Task: estimate the r²SCAN result for the (La<sub>Hf</sub>–Si<sub>Hf</sub>) defect complex in HfO<sub>2</sub> (Pca2<sub>1</sub>) (remark: the host may rearrange around La_Hf–Si_Hf(+1)).
Answer: complex binding energy (positive means attraction) for La<sub>Hf</sub> (q = 0) + Si<sub>Hf</sub> (q = +1) → (La<sub>Hf</sub>-Si<sub>Hf</sub>) (q = +1) 0.75 eV